r2SCAN meta-GGA gives a neutral Mo-on-Te antisite defect (site 2 of 4) in MoTe2 [P-6m2, hexagonal] (48-atom cell) (remark: doubtful) a cell spin magnetic moment of 0.003 μB and a max. atomic spin moment ms of 0.002 μB.